Calculated properties

With rev-vdW-DF2//r2SCAN+rVV10, we obtain for SiHMe3 adsorbed on β-Si3N4(0001) with 6.0 F and 6.0 NH per nm² (coverage 0.67 per nm², intact) (remark: not checked against measurements) an energy of adsorption, negative when adsorption is favorable of -0.49 eV.

With RPBE//rev-vdW-DF2, we obtain for SiCl$_2$F$_2$ on Si-terminated RhSi(011) in the MnP structure, indexed with b < a < c (remark: the same calculation in rev-vdW-DF2 missed its lab check) an E$_{ad}$ (negative = bound) of 0.23 eV and an E$_f$ (vs. HF(g), SiH$_4$(g), HCl(g), H$_2$(g)) of -3.45 eV.

With r2SCAN+rVV10//rev-vdW-DF2, we obtain for SiBr3I adsorbed on Si-terminated tetragonal MoSi2(112) (remark: the same calculation in rev-vdW-DF2 missed its lab check; an adsorbate has partly split) an E$_{ad}$ (negative = bound) of -0.86 eV and an E$_f$ (vs. HBr(g), SiH$_4$(g), HI(g), H$_2$(g)) of -3.89 eV.

Calculations on InMe3 adsorbed on Ru(0001), with a full layer of H in fcc hollows (molecularly adsorbed at 0.99 per nm²) with rev-vdW-DF2 (remark: not checked against measurements) yield an energy of adsorption, negative when adsorption is favorable of -0.58 eV.

With vdW-DF2, we obtain for the OH + bare TiN(111) (Ti-terminated) system (molecularly adsorbed at 1.08 per nm²) (remark: the same calculation in r2SCAN+rVV10 missed its lab check; at best metastable, as a reacted form is lower in r2SCAN+rVV10) an energy of adsorption, negative when adsorption is favorable of -5.52 eV.

Calculations on O adatom on freestanding monolayer MoSe$_2$ (surface coverage 0.66 /nm²) with ωB97M-V//r2SCAN+rVV10 (remark: not checked against measurements) yield an energy of adsorption, negative when adsorption is favorable of -2.38 eV and an energy of adsorption from half an isolated O$_2$ molecule of 0.30 eV.

Calculations on Si(OEt)4 adsorbed on α-quartz SiO2(0001) with 9.7 geminal silanols per nm² (molecularly adsorbed at 0.70 per nm²) with ωB97M-V//r2SCAN+rVV10 (remark: the same calculation in r2SCAN+rVV10 missed its lab check) yield an energy of adsorption, negative when adsorption is favorable of -0.88 eV.

With RPA+rSE@PBEsol//r2SCAN+rVV10, we obtain for NH$_3$/Si(100)-(2×1) with OH and H on opposite ends of each dimer and every OH on the same side of the row (molecularly adsorbed at 0.85 per nm²) (remark: not checked against measurements) an energy of adsorption, negative when adsorption is favorable of -0.70 eV.

Calculations on the AlI$_3$ adsorbate on the Al/Co-terminated CoAl(110) facet with RPBE//rev-vdW-DF2 (remark: the same calculation in rev-vdW-DF2 missed its lab check; an adsorbate has partly split) yield an E$_{ad}$ (negative = bound) of -2.09 eV and a ΔE$_f$ (vs. Al(s), HI(g), H$_2$(g)) of -4.77 eV.

Calculations on Mo(CO)6 on H-precovered Mo(110) (4.6 H/nm²) (1.75 nm² cell) with rev-vdW-DF2 (remark: this method missed its lab check on clean surfaces) yield an E$_{ad}$ (negative = bound) of -4.69 eV and a ΔΔE_ads vs. clean surface (positive = weaker binding) of 0.00 eV.

Calculations on pyrrole adsorbed on hydroxylated monoclinic HfO2(-111), with 2.3 terminal OH and 2.3 bridging OH per nm² (molecularly adsorbed at 0.76 per nm²) with ωB97M-V//r2SCAN+rVV10 (remark: not checked against measurements) yield an energy of adsorption, negative when adsorption is favorable of -1.06 eV.

Calculations on aniline adsorbed on bare monoclinic ZrO2(-111) (coverage 0.75 per nm², intact) with RPA+rSE@PBEsol//r2SCAN+rVV10 (remark: not checked against measurements) yield an energy of adsorption, negative when adsorption is favorable of -1.75 eV.

Calculations on atomic F adsorbed on hydroxylated rutile SnO2(110), with 4.7 terminal OH and 4.7 bridging OH per nm² (surface coverage 0.78 /nm²) with RPBE-D3//r2SCAN+rVV10 (remark: not checked against measurements; depends on the slab's thickness; at best metastable, as a reacted form is lower in r2SCAN+rVV10) yield an energy of adsorption, negative when adsorption is favorable of -1.25 eV and an energy of adsorption from half an isolated F$_2$ molecule of -0.27 eV.

Calculations on H$_2$O$_2$ on substrate-free graphene (molecularly adsorbed at 0.77 per nm²) with r2SCAN+rVV10 yield an energy of adsorption, negative when adsorption is favorable of -0.21 eV.

Calculations on Sb(SiMe3)3 adsorbed on bare Cu(111) (coverage 0.67 per nm², intact) with vdW-DF2 (remark: the same calculation in r2SCAN+rVV10 missed its lab check) yield an energy of adsorption, negative when adsorption is favorable of -1.23 eV.

Calculations on PH$_3$ adsorbed on OH-terminated amorphous Al$_2$O$_3$ (7.2 OH nm⁻²) (molecularly adsorbed at 0.90 per nm²) with RPBE-D3//r2SCAN+rVV10 (remark: not checked against measurements; one small patch, and a learned potential made the glass; the surface is metastable, as it has a lower form) yield an energy of adsorption, negative when adsorption is favorable of -0.47 eV.